Calculated properties

- GaYO3 in R32, neutral gallium vacancy defect, simulation box of 40 atoms: PBEsol net magnetic moment of the simulation cell (spin only) 3 μB, maximum local spin moment 0.186 μB
- AlBN2 in Cm, substitutional mercury impurity at the aluminum site (site 2 of 3), on 1 of 9 sublattice sites: r²SCAN+rVV10 (remark: doubtful) net magnetic moment of the simulation cell (spin only) 1 μB
- ordered Mg0.5Zn0.5O in Pmc21, substitutional silver impurity at the magnesium site, on 1 of 8 sublattice sites: r2SCAN net magnetic moment of the simulation cell (spin only) 1 μB, maximum local spin moment 0.318 μB
- 4H-ZnS in P63mc, neutral zinc vacancy defect (site 1 of 2), simulation box of 32 atoms: r2SCAN (remark: doubtful: the moment doesn't fit the electron count, so bands are partly filled on this k-mesh) net magnetic moment of the simulation cell (spin only) 1.671 μB, maximum local spin moment 0.245 μB
- MnSiO4 in Cmmm, neutral Mn vacancy, 36-atom cell: LDA net magnetic moment of the simulation cell (spin only) 0.924 μB, maximum local spin moment 2.425 μB
- spinel Ga2CoO4, neutral gallium vacancy defect, simulation box of 28 atoms: r2SCAN (remark: doubtful) net magnetic moment of the simulation cell (spin only) 0.019 μB, maximum local spin moment 2.919 μB
- YAlO3 in R32, Sn substituting for Al, 1 in 8: r2SCAN net magnetic moment of the simulation cell (spin only) 1 μB, maximum local spin moment 0.150 μB
- Sn2Cd2GeO8 in P-1, substitutional chromium impurity at the tin site, on 1 of 4 sublattice sites: r2SCAN net magnetic moment of the simulation cell (spin only) 1.998 μB, maximum local spin moment 2.100 μB
- BiTeCl in P63mc, neutral bismuth self-interstitial, -1% biaxial epitaxial strain on (0001) (ordered-phase indexing), 24-atom simulation cell: PBE+D3(BJ) net magnetic moment of the simulation cell (spin only) 0.997 μB, maximum local spin moment 0.258 μB
- Al2Ga3PAs4 in R3m, substitutional sulfur impurity at the arsenic site (site 4 of 4), dopant: S, 25%: r2SCAN (remark: doubtful) net magnetic moment of the simulation cell (spin only) 0.079 μB, maximum local spin moment 0.029 μB
- ordered In0.5Ga0.5P in P3m1, neutral phosphorus vacancy defect (next to 3 Ga and 1 In), simulation box of 36 atoms: PBE+D3 (remark: doubtful) net magnetic moment of the simulation cell (spin only) 0.186 μB, maximum local spin moment 0.027 μB
- SnSi2O6 in C2/c, neutral silicon vacancy defect, simulation box of 36 atoms: LAK net magnetic moment of the simulation cell (spin only) 4 μB, maximum local spin moment 1.112 μB
- anatase TiO2 in I41/amd, N substituting for O, under +2.4% of biaxial strain in the (001) plane, 25% N: PW91 net magnetic moment of the simulation cell (spin only) 1 μB, maximum local spin moment 0.507 μB
- InS in P-6m2, neutral indium vacancy defect (site 1 of 2), biaxially strained by +3% in the (0001) plane, cell of 32 atoms: PBE+D3(BJ) (remark: doubtful: the moment doesn't fit the electron count, so bands are partly filled on this k-mesh) net magnetic moment of the simulation cell (spin only) 0.765 μB, maximum local spin moment 0.059 μB
- Mg3F2Br4 in I4/mmm, substitutional selenium impurity at the bromine site, on 1 of 16 sublattice sites: r2SCAN net magnetic moment of the simulation cell (spin only) 1 μB, maximum local spin moment 0.503 μB
- CoAl2O4 in Fd-3m, neutral Co vacancy, 28-atom cell: r²SCAN+rVV10 net magnetic moment of the simulation cell (spin only) 2.999 μB, maximum local spin moment 2.964 μB
- NbTaLu2O8 in P2, neutral lutetium vacancy defect (site 2 of 2), simulation box of 24 atoms: PBEsol (remark: doubtful: the moment doesn't fit the electron count, so bands are partly filled on this k-mesh) net magnetic moment of the simulation cell (spin only) 1.437 μB, maximum local spin moment 0.214 μB
- LiH2OBr in Cmcm, neutral lithium vacancy defect (2-fold site), simulation box of 40 atoms: PBE (remark: doubtful: the moment doesn't fit the electron count, so bands are partly filled on this k-mesh) net magnetic moment of the simulation cell (spin only) 0.893 μB, maximum local spin moment 0.133 μB
- Ge3N4 in I-43d, neutral nitrogen self-interstitial, simulation box of 28 atoms: LDA net magnetic moment of the simulation cell (spin only) 1 μB, maximum local spin moment 0.452 μB
- ordered Sn0.25Si0.75C in P-43m, substitutional phosphorus impurity at the tin site, on 1 of 4 sublattice sites: PBE0 (remark: doubtful) net magnetic moment of the simulation cell (spin only) 0.250 μB, maximum local spin moment 0.006 μB
- Zr2Hf2S3Se5 in P3m1, substitutional chlorine impurity at the selenium site (site 5 of 5), dopant: Cl, 6.67%: PBE+D3(BJ) (remark: doubtful: the moment doesn't fit the electron count, so bands are partly filled on this k-mesh) net magnetic moment of the simulation cell (spin only) 0.536 μB, maximum local spin moment 0.097 μB
- Al2NP in P3m1, substitutional oxygen impurity at the nitrogen site, on 1 of 9 sublattice sites: LDA (remark: doubtful) net magnetic moment of the simulation cell (spin only) 0.481 μB, maximum local spin moment 0.046 μB
- ordered WS1.5Se0.5 in P3m1, neutral tungsten vacancy defect (next to 3 S and 3 Se), simulation box of 24 atoms: PBE (remark: doubtful: the moment doesn't fit the electron count, so bands are partly filled on this k-mesh) net magnetic moment of the simulation cell (spin only) 1.154 μB, maximum local spin moment 0.230 μB
- ordered W0.75Mo0.25O3 in P4mm, neutral tungsten vacancy defect (site 3 of 3), simulation box of 32 atoms: PW91 (remark: doubtful: the moment doesn't fit the electron count, so bands are partly filled on this k-mesh) net magnetic moment of the simulation cell (spin only) 5.793 μB, maximum local spin moment 1.503 μB